Computed values

rVV10 run on NiCdCl4 (space group C2/m), sheet, 1-layer-thick film finished: ionization potential (IP) = 7.2 eV
DFT (r2SCAN) run on Pt2S2SeTe (space group Cm), (010) surface, 3.8 Å film finished: ionization potential (IP) = 4.9 eV